crystal & symmetry & case & theory & remark & result \\
\hline
IrSi & Pnma, No. 62 & unsupported 1.94-nm-thick nanosheet with (100) faces, made, 21 atomic layers, both faces Si-terminated and cut 1.00 Å above the next Ir layer, 300 K, current along [001] & RPBE on rescaled r2SCAN geometries & not checked against measurements & ballistic conductance per unit width 9.35 G₀/nm; ballistic conductance per unit cross-sectional area 0.370 ×10¹⁵ S/m²; ballistic conductance per unit area normalised by its bulk value 1.14; (σ/τ)/(σ/τ)_bulk at equal constant τ 1.11 \\
a shorted capacitor of polar (Pca21) Hf0.5Zr0.5O2 (001) on Ti-ended TiN(111) and under Au(111) & - & 8 cation planes thick, ordered alloy, rock-salt TiN and fcc Au strained to fit the film, abrupt single-domain model, polarization counted from cubic fluorite, polarized toward the top interface, at the interface that the polarization points toward & r2SCAN+rVV10 & not checked against measurements; an electrode reconstructed; the film reconstructed here & number of contacts per unit area between film Hf and electrode Au atoms 11.4 per nm²; shortest Hf(film)–Au(electrode) distance 2.83 Å; average Hf(film)–Au(electrode) contact distance 3.20 Å; number of contacts per unit area between film Zr and electrode Au atoms 11.4 per nm²; shortest Zr(film)–Au(electrode) distance 2.84 Å; average Zr(film)–Au(electrode) contact distance 3.17 Å \\
N(CH$_3$)$_3$* on Al-terminated D0₂₃ (tI16) ZrAl$_3$(110) & - & - & r2SCAN+rVV10//rev-vdW-DF2 & the same calculation in rev-vdW-DF2 missed its lab check & adsorbate binding energy (negative = attractive) -1.26 eV; formation energy relative to CH$_4$(g), NH$_3$(g) and H$_2$(g) 1.70 eV \\
hydrolysis of the Si-O bond of a SiH(CH$_3$)$_2$-OSiH$_3$ model cluster (silylated oxide or low-k film) under acidic attack by H$_3$O⁺ in aqueous solution & - & 3 further explicit waters, etchant at 1 mol/L, associative path & LC-ωPBE-D3(BJ)/SMD//B3LYP-D4 & this method missed its lab check; the change with temperature is unreliable; probably too high, as the hydronium must stay beside the bond & decadic logarithm of the Eyring–Polanyi rate per bond in s⁻¹ at 80 °C with etchant at 1 mol dm⁻³ -1.6; decadic logarithm of the Eyring–Polanyi rate per bond in s⁻¹ at 160 °C with etchant at 1 mol dm⁻³ -0.6 \\